Calculated properties

Within DFT (r2SCAN), Pd₃Cd in I4/mmm, No. 139 (no spin) is found to have a bulk modulus of 153 GPa. BaMnSi2O6 in P21 was studied in hybrid DFT (HSE06), where its band gap by HSE06 equals 4.32 eV. Mg₂ScRuO₆ in P-1, No. 2 was studied in DFT (r2SCAN), where its largest atomic moment equals 1.52 μB, its magnetisation equals 0.00 T and its lead of parallel spins over the best other order equals -5 meV per magnetic atom. Within DFT (r2SCAN), MgS₂ in Pa-3, No. 205 is found to have a density of 2.58 g/cm³, an energy above competing phases of 5 meV/atom and a cohesive energy of 3.65 eV/atom. Within DFT (r2SCAN), La₂MgAl₃ in P6₃/mmc, No. 194 is found to have a net magnetic moment of 0.00 μB per atom. Within DFT-PBE, Li₃Ni₄Al₉ in Pm-3m, No. 221 is found to have a density of 3.99 g/cm³, an energy above competing phases of 64 meV/atom, a cohesive energy of 3.81 eV/atom and a states at Fermi level of 0.18 per eV per atom. Ba2Ag2NiO2S2 in I4/mmm was studied in r2SCAN linear response, where its magnon bandwidth by linear response equals 93 meV, its Curie-Weiss temperature by linear response equals -310 K and its magnon speed by linear response equals 41.1 km/s. Within DFT (r2SCAN), LuMn₅Bi₆ in R-3, No. 148 is found to have a net magnetic moment of 1.67 μB per atom. HfOsSi in P21/m was studied in DFT (r2SCAN), where its computed band gap equals 0.00 eV. Sr₄Fe₂Ti₂O₁₁ in Cc, No. 9 was studied in DFT (r2SCAN), where its computed least direct gap equals 1.07 eV. NaSr₂Zn₂N₃ in I4/mmm, No. 139 was studied in DFT (r2SCAN), where its density equals 4.80 g/cm³, its energy above competing phases equals 329 meV/atom, its cohesive energy equals 2.91 eV/atom and its states at Fermi level equals 0.18 per eV per atom. Ac2MnPdO6 in C2/m was studied in r2SCAN+U, where its formation energy equals -2.62 eV per atom. KSnP in P6₃mc, No. 186 was studied in hybrid DFT (HSE06), where its computed band gap equals 1.46 eV. Within r2SCAN+U, β-CrPO₄ in Cmcm, No. 63 is found to have a net magnetic moment of 0.00 μB per atom. Within DFT (r2SCAN), LaYIr₄P₄ in P4mm, No. 99 is found to have a net magnetic moment of 0.00 μB per atom. Within DFT (r2SCAN), CsGdSiO₄ in I-4, No. 82 is found to have a formation energy of -3.03 eV per atom. Within DFT (r2SCAN), NaMo₃S₆ in P6₃22, No. 182 is found to have a density of 4.15 g/cm³, an energy above competing phases of 43 meV/atom, a cohesive energy of 4.54 eV/atom and a states at Fermi level of 0.65 per eV per atom. SrSnF4 in P4/nmm was studied in r2SCAN+rVV10, where its formation energy equals -3.36 eV per atom. Within DD-RSH-CAM with spin-orbit coupling, TlInCl₂ in Pnma, No. 62 is found to have a computed excess of the least direct gap over the band gap by DD-RSH-CAM of 0.10 eV. Within hybrid DFT (HSE06), RbFeF₃ in I4/mcm, No. 140 is found to have a computed band gap of 4.16 eV. Within hybrid DFT (HSE06), CsLuO₂ in P6₃/mmc, No. 194 is found to have a formation energy of -2.66 eV per atom. La₂MnFe₃Si₄ in C222, No. 21 was studied in DFT (r2SCAN), where its formation energy equals -0.51 eV per atom. Within DFT (r2SCAN), Ba3CoS5 in I4/mcm is found to have a formation energy of -1.69 eV per atom. Within DFT (r2SCAN), Cs₂ThU₃O₁₂ in Fmmm, No. 69 is found to have a net magnetic moment of 0.00 μB per atom.